Calculated properties

| formula | space group | theory | calculated Eg [eV] |
|---|---|---|---|
| K3CoO3 | P63/m, no. 176 | HSE06 hybrid DFT | 3.59 |
| ordered Sr2.5Ca0.5Bi2 | C2/m, no. 12 | r²SCAN+rVV10 | 0.00 |